DFT results

When N on O's site in amorphous In-Ga-Zn oxide (In:Ga:Zn = 2:3:1) (Fermi level at the conduction band minimum, against ½N2 and ½O2) is calculated with DD-PBE0 (remark: a learned potential made the glass; not checked against measurements, and a related check on crystals missed), the SD of E_form over sites (charge state +1) is 0.54 eV.
When a-InGaZnO (In:Ga:Zn = 3:1:1) with one O atom replaced by Cl (n-type limit (E_F at the CBM), references ½Cl₂ and ½O₂) is calculated with HISS (remark: a learned potential made the glass; not checked against measurements; some sites trap no further electrons), the SD of E_form over sites (charge state +1) is 0.82 eV.
When chlorine interstitial (Cl_i) in amorphous In-Ga oxide with In:Ga = 1:1 (E_F at the CBM, referenced to ½Cl₂) is calculated with HSE06 (relaxed in HSE06) (remark: a learned potential made the glass; not checked against measurements), the SD of E_form over sites (charge state -1) is 0.30 eV.
We ran r²SCAN on N on O's site in amorphous Ga-Zn oxide (Ga:Zn = 1:1) (Fermi level at the conduction band minimum, against ½N2 and ½O2) (remark: a learned potential made the glass; not checked against measurements, and a related check on crystals missed) and found that its SD of E_form over sites (charge state +1) is 0.39 eV and its SD of E_form over sites (charge state -1) is 0.28 eV.